[PBEsol+U+SOC] DyTi2Co2 (space group I4/mmm), +1.5% uniaxial strain along [100], other dimensions held: net spin moment = 1.0 μB per atom
[HSE06+BSE] CsK2SbO4 (space group I-42m), at 5 GPa: E_b (lowest direct exciton) = 1.731 eV, photon energy of the first optically allowed exciton resonance = 3.707 eV, BSE refractive index at 589 nm = 1.815
[GGA-PBEsol] KTlI2 (space group R3m), +4.5% uniaxial strain along [11-20]: total energy per atom referenced to zero strain = 2.446 meV atom⁻¹, longitudinal stress in uniaxial tension (+) or compression (−) = 0.414 GPa
[PET-MAD-S 1.6 (machine-learned potential)] ordered NaAgCl1.5Br0.5 (space group P4/mmm): average volume per atom = 23 Å³/atom
[LDA] HfZr2Pd (space group P4/mmm): formation energy = -0.4 eV atom⁻¹
[r²SCAN] GaBiS (space group C2/m): computed band gap E_g = 0.3 eV
[OFR2] SrZn2AlSi (space group I4mm): electronic DOS in a window of about ±0.2 eV centered on the Fermi energy = 0.235 states/eV per atom
[GGA-PBEsol] Ca3SiF2 (space group Cmcm): average volume per atom = 21 Å³/atom